crystal  case  theory  remark  Mg 2p core-level binding energy shift relative to substitutional Mg on the Ti site in charge state -2 [eV]  initial-state contribution to the Mg 2p core-level shift relative to substitutional Mg on the Ti site in charge state -2 [eV]  core-hole screening contribution to the Mg 2p binding-energy shift with respect to substitutional Mg_Ti with charge -2 [eV]
rutile (TiO<sub>2</sub>)  Ga<sub>Ti</sub>–Mg<sub>Ti</sub> complex, charge -3, atom: Mg with 6 O at 2.02 to 2.05 Å, part of the defect  r2SCAN ΔSCF  such values missed their lab check, which had only other elements; the frozen core may make Mg's shifts 10 to 20% too large  -0.10  -0.10  0.00